First-principles data

Formula, Space group, Case, Theory, Result
Sr4In2PN, Amm2, -2% uniaxial strain along [100], PET-OMAD-S (machine-learned potential), "energy difference ΔE with respect to the unstrained lattice 2.061 meV atom⁻¹; σ (uniaxial, tension positive) -1.129 GPa"
ZrTi3Si3Ge, Pm, under biaxial strain of -1.5% in the (001) plane, PET-OMat-S (machine-learned potential), energy difference ΔE with respect to the unstrained lattice 5.670 meV atom⁻¹; average in-plane stress (tensile positive) -3.799 GPa
cubic gallium arsenide, -, under +4.5% shear between [110] and [001], MACE-MPA-0 (machine-learned potential), energy difference ΔE with respect to the unstrained lattice 6.831 meV atom⁻¹; shear stress component 2.053 GPa
ordered Sc0.5Ga0.5N, P4/mmm, under biaxial strain of +4.5% in the (001) plane, GGA-PBEsol, energy difference ΔE with respect to the unstrained lattice 41.99 meV atom⁻¹; average in-plane stress (tensile positive) 13.09 GPa